{"formula": "ZnCuBaP2", "sg": "I-4m2, tetragonal", "xc": "r²SCAN", "formation enthalpy [eV per atom]": -0.70}